Calculated properties

[ωB97M-V//ωB97X-D3(BJ)] gas-phase dissociative ionization e⁻ + ZnMe(StBu) → ZnMe⁺ + StBu + 2 e⁻ (remark: not checked against measurements): thermochemical threshold at 0 K = 10.75 eV
[CCSD(T)//ωB97X-D3(BJ)] gas-phase dissociative electron attachment e⁻ + AlMe2I → AlMeI⁻ + CH3 (remark: not checked against measurements): thermochemical threshold at 0 K = 1.63 eV
[PBEsol (partly with r2SCAN force constants) + T-matrix and Boltzmann transport] cubic diamond (C), Si substitutional, neutral, 1e20 defects/cm³, 300 K, relaxation-time approximation (remark: the same calculation in r2SCAN missed its lab check): phonon frequency at 50% cumulative lattice thermal conductivity = 6.8 THz, Λph at 50% cumulative κph = 1300 nm
[r2SCAN] amorphous 1:3:6 indium-gallium-zinc oxide, O atom (bonded to 2 Ga and 1 Zn; 3.43 Å from the defect) at an O vacancy holding one H (charge +1; as H on metal; the missing O was bonded to 1 Ga and 3 Zn; nearest metals Zn at 1.7 Å, Zn at 1.9 Å, Zn at 2.2 Å, Ga at 2.9 Å and Zn at 2.9 Å) (remark: such values missed their lab check; a learned potential made the glass): ¹⁷O quadrupole coupling constant (C_Q) = 4.48 MHz, EFG asymmetry parameter η = 0.21
[PBEsol] hydroxylated α-cristobalite SiO2(101) (single silanols, 4.9 OH/nm²), band of the antisymmetric Si-O stretch of O bonded to two Si (one mode per cell) at the reacting site after the step O-H* + SiPh(OMe)3 → O-SiPh(OMe)2* + MeOH, 1.6 nm² cell (remark: such values missed their lab check in r2SCAN+rVV10; the product may have lower forms): wave number (harmonic) = 1134 cm-1
[rev-vdW-DF2] bare anatase TiO2(101), ordered monolayer of the carboxylic acid C13H10O2 (R-COOH → RCOO* + H*, R = biphenyl-4-yl, H* on a surface anion), 2.58 molecules per nm², 1 per cell (remark: this kind of calculation missed its lab check; such changes were mostly too negative): coating-induced vacuum level shift without band bending = -1.34 eV
[RPBE//rev-vdW-DF2] cubic CoSi(3 1 0) surface [P2_13, #198], outer planes as cut: Si/Si/Co/Si at depths of 0.0/0.2/0.3/0.6 Å (remark: not checked against measurements): vacuum work function = 4.67 eV; vs measured: CoSi (P213): work function 4.87 eV (polycrystal)
[DD-r2SCAN] GaN, vacancy-Cd pair (V_N–Cd_Ga), net spin 0 μB at charge +2 and 1 μB at charge +1 (remark: one charge is never the lowest (negative U)): E(+2/+1) - E_VBM = 0.88 eV, E_CBM - E(+2/+1) = 2.81 eV
[r2SCAN] monoclinic HfO2, Mg-C pair (Mg_Hf–C_O), charge 0, at a 3-fold site of O, C1 symmetry, local vibrational mode: the only one, mainly a stretch of O-C: fraction of the mode's kinetic energy localized on the defect's C atom = 0.61, fraction of the mode's kinetic energy on one O atom 1.33 Å from the defect C atom = 0.39
[r2SCAN-D4//ωB97X-D3(BJ)] process e⁻ + Ir(O2CH)3 → Ir(O2CH)2⁻ + O2CH (DEA, gas phase) (remark: not checked against measurements; a ground state's spin is unsure): thermochemical threshold at 0 K = 1.87 eV
[rev-vdW-DF2] MoOCl4 on Si-terminated hexagonal MoSi2(10-11): shortest interfacial Mo–Si bond, adsorbate Mo to surface Si = 2.52 Å, minimum Mo-Mo bond length between adsorbate and surface = 2.97 Å, shortest interfacial Cl–Si bond, adsorbate Cl to surface Si = 2.18 Å, shortest interfacial O–Si bond, adsorbate O to surface Si = 1.72 Å, shortest interfacial O–Mo bond, adsorbate O to surface Mo = 2.13 Å, d_max(Mo-Cl) within the adsorbate = 2.64 Å
[r2SCAN+rVV10] bare W(110) surface, reaction Hf(NMe2)4 → C8H23HfN4* + H* (by C-H scission; Hf(NMe2)4 = tetrakis(dimethylamido)hafnium) at a full inhibitor layer of methanesulfonic acid (bound by MeSO3H → CH3SO3* + ½ H2; 6.1 per nm²), 1.48 nm² cell (remark: an inhibitor lifts off the surface, over an unknown barrier; an unconfirmed saddle; includes a rearrangement of the surface; the inhibitors move aside, over an unknown barrier): net Bader charge of the reacting W atom at the TS = 0.17 e, net Bader charge of the reacting C atom at the TS = 0.59 e, net Bader charge of the reacting H atom at the TS = -0.26 e
[PBEsol (partly with r2SCAN force constants) + T-matrix and Boltzmann transport] zinc blende Ge0.5Si0.5 [F-43m, #216], W at the Si position, ordered model, neutral, 2 unpaired electrons (remark: the same calculation in r2SCAN missed its lab check; leaves out scattering by the defect's spin or reorientation; from a small supercell, whose images affect the defect strongly; the real, disordered material conducts heat much less well): concentration of defects at which the phonon thermal conductivity at room temperature falls by 10% = 6.7e+17 cm⁻³, concentration of defects at which the phonon thermal conductivity at room temperature falls by 50% = 2.4e+19 cm⁻³
[transition-state theory on optB88-vdW//r2SCAN+rVV10] bare Cu(111) surface, reaction Hf(NMe2)4 → Hf(NMe2)3* + NMe2* (Hf(NMe2)4 = tetrakis(dimethylamido)hafnium) at a full inhibitor layer of iodoethane (bound by EtI → C2H5* + I*; 2.7 per nm²), less one molecule per cell,, 1.48 nm² cell, gas at 10 Pa (remark: not checked against measurements; the inhibitors move aside, over an unknown barrier; with estimated vibrations): log k (base 10, k in s⁻¹) for the surface reaction from the adsorbed state at 250 °C = -3.8
[LAK on r2SCAN geometries] amorphous 1:1:4 indium-gallium-zinc oxide, Zn atom (bonded to 4 O; to 5 O without the defect; 3.62 Å from the defect) at an O vacancy (charge 0; the missing O was bonded to 1 In, 1 Ga and 1 Zn; nearest metals Ga at 1.4 Å, Zn at 1.5 Å, In at 2.8 Å, Ga at 3.3 Å and Zn at 3.5 Å) (remark: such values missed their lab check; a learned potential made the glass): ⁶⁷Zn NMR quadrupolar coupling parameter C_Q = -8.6 MHz
[B2GP-PLYP-D3(BJ)//ωB97X-D3(BJ)] gas-phase ion-pair formation e⁻ + SiMe3(OiPr) → SiMe3⁺ + OiPr⁻ + e⁻ (remark: not checked against measurements): thermochemical threshold at 0 K = 9.51 eV